{"formula": "Ba1 Cr1 La1 O4", "sg": "I4mm, #107", "xc": "r²SCAN", "Neel temperature [K]": 133, "mean field temperature [K]": 321, "Curie Weiss temperature [K]": -330, "magnon bandwidth [meV]": 56, "fastest magnon speed [km/s]": 24}
{"formula": "La1 Ni4 Sn6", "sg": "Fmm2, #42", "xc": "r²SCAN", "reflectance (450 nm) [%]": 53, "reflectance (550 nm) [%]": 53, "reflectance (633 nm) [%]": 56, "reflectance (650 nm) [%]": 56}
{"formula": "Zr3Co2IrGa3", "sg": "P-62m", "xc": "r²SCAN", "largest spin moment within a sphere [μB]": 1.05, "mean spin splitting in the top 1 eV of filled states [eV]": 0.013, "mean spin splitting in the bottom 1 eV of empty states [eV]": 0.006, "largest spin polarisation of a current [%]": 0.0, "best other order less best altermagnet [meV per magnetic atom]": 14}
{"formula": "Br6 Cu2 Rh1", "sg": "C2/m, #12", "xc": "HSE06", "sizes of the largest moments within atomic spheres (Cu) [μB]": 0.30}
{"formula": "Ca2 Sr13", "sg": "P-1, #2", "xc": "r²SCAN", "elastic constant (C45) [GPa]": 3.4, "elastic constant (C46) [GPa]": -0.4, "elastic constant (C56) [GPa]": -0.4}
{"formula": "Br2 Cl2 Nb1", "sg": "Immm, #71", "xc": "HSE06", "calculated least direct gap [eV]": 2.04, "calculated band gap with spin-orbit coupling [eV]": 2.01}
{"formula": "In5Ga2Sn4", "sg": "C2/m", "xc": "r²SCAN", "permittivity at 633 nm (ε1)": -39, "permittivity at 633 nm (ε2)": 25}
{"formula": "Fe2 Ni1 O8 P2", "sg": "P2_1/c, #14", "xc": "r2SCAN+U", "electron density of states mass [m_e]": 30, "effective density of conduction states at 300 K [per cm³]": 4.1e+21, "distance to the next conduction band of its spin [eV]": 0.00, "distance to the conduction bottom of the other spin [eV]": 0.56, "hole density of states mass [m_e]": 25, "effective density of valence states at 300 K [per cm³]": 3.1e+21}
{"formula": "In4 Ir1 Rh1 Sr2", "sg": "Amm2, #38", "xc": "r²SCAN", "plasma frequency [eV]": 4.20, "rms Fermi velocity [×10⁵ m/s]": 5.94, "resistivity times mean free path [×10⁻¹⁶ Ω m²]": 17.4, "lowest plasma frequency [eV]": 3.05, "highest plasma frequency [eV]": 4.79, "resistivity times mean free path along best axis [×10⁻¹⁶ Ω m²]": 13.1}
{"formula": "Bi1 Pd6", "sg": "R-3m, #166", "xc": "r²SCAN", "remark": "elastically unstable", "density [g/cm³]": 12.4}
{"formula": "Li4Au2ZnSn", "sg": "P-4m2", "xc": "r²SCAN", "calculated band gap [eV]": 0.0}
{"formula": "Ca1 O13 P3 Ti3", "sg": "P2_1/m, #11", "xc": "r2SCAN+U shifted to the HSE06 gap", "refractive index at 589 nm (at 24° from c)": 1.75, "refractive index at 589 nm (along b)": 1.79, "refractive index at 589 nm (at 33° from a)": 1.80}